Computed values

When an ultrathin sheet of TiSSe [P6₃mc] (thickness of 2 layers) is calculated with r²SCAN (remark: doubtful), the electron affinity χ is 5.9 eV.

When a (112̄0) slab of In₃Al₂As₂Sb₃ [R3m] (8.9-Å-thick slab) is calculated with revPBE+D3(BJ), the electron affinity χ is 3.6 eV.

We ran LDA on a (112̄0) slab of ordered Cd₀.₅Hg₀.₅Se [P3m1] (4.4-Å-thick slab) and found that its electron affinity χ is 4.3 eV.

When an ultrathin sheet of ordered InTe₀.₂₅S₀.₇₅ is calculated with PBEsol (remark: doubtful), the electron affinity χ is 3.8 eV.

We ran LDA on an ultrathin sheet of tungsten sulfide selenide [C2/m] (thickness of 3 layers) and found that its electron affinity χ is 4.1 eV.

When a (0001) slab of β-trisilicon tetranitride [P6₃/m] (5.9-Å-thick slab) is calculated with PBEsol, the electron affinity χ is 4.0 eV. In the lab, Si3N4 (amorphous) shows an electron affinity of 2.1 eV.

When an ultrathin sheet of ordered GaTe₀.₅Se₀.₅ [P3m1] (thickness of 2 layers) is calculated with PBE+D3(BJ), the electron affinity χ is 3.9 eV.

We ran PBE on a Vac_Sn[0] center in a sheet of stannic sulfide (calculated in a cell of 36 atoms) and found that its electron affinity χ is 5.5 eV.

When an ultrathin sheet of In₄TeSeS₂ [Cm] (thickness of 2 layers) is calculated with LDA (remark: doubtful), the electron affinity χ is 4.7 eV.

When an ultrathin sheet of lead monoselenide [Cmcm] (1L nanosheet) is calculated with rev-vdW-DF2, the electron affinity χ is 3.4 eV. In experiments on PbSe (Fm-3m), the electron affinity is 4.2 eV.

We ran PBEsol on a (100) slab of In₃GaTe₂Se₂ [C2] (12.2-Å-thick slab) (remark: doubtful: the cells may differ in a second way, such as a distortion that only some of them made, so their differences needn't come from the stated change) and found that its electron affinity χ is 4.6 eV.

When an ultrathin sheet of zirconium triselenide is calculated with WC, the electron affinity χ is 5.0 eV.

We ran PBEsol on a (110) slab of LaTaN₂O [Fmmm] (11.2-Å-thick slab) and found that its electron affinity χ is 3.6 eV.

We ran r²SCAN on a (112̄0) slab of ScInO₃ [R3c] (5.4-Å-thick slab) and found that its electron affinity χ is 4.2 eV.

We ran RPBE+D3 on a (100) slab of PbCaO₂ [Pmma] (7.4-Å-thick slab) and found that its electron affinity χ is 1.6 eV.

We ran PBEsol on a (001) slab of laurite (ruthenium(IV) sulfide) (11.2-Å-thick slab) and found that its electron affinity χ is 4.3 eV.